Calculated properties

Task: estimate the r2SCAN result for nitrogen substituting for oxygen in amorphous indium gallium zinc oxide (In:Ga:Zn = 2:1:3) (avg. over sites) (remark: a learned potential made the glass; not checked against measurements, and a related check on crystals missed).
Answer: charge-state transition level (+/−) referenced to the VBM 0.68 eV

Task: estimate the harmonic transition-state theory on rev-vdW-DF2 result for the reaction cyclo[CH(Si)CHCHCHCH]* → (Cp)* + Si* on Si-terminated C49-TiSi2(021) (axes a < c < b) (remark: this method missed its lab check on barriers).
Answer: log10 of the forward rate coefficient in s⁻¹ at 200 °C 5.6, log10 of the forward rate coefficient in s⁻¹ at 300 °C 6.8, log10 of the forward rate coefficient in s⁻¹ at 400 °C 7.6 and log10 of the backward rate constant in site⁻¹ s⁻¹ at 300 °C and unit coverages 8.1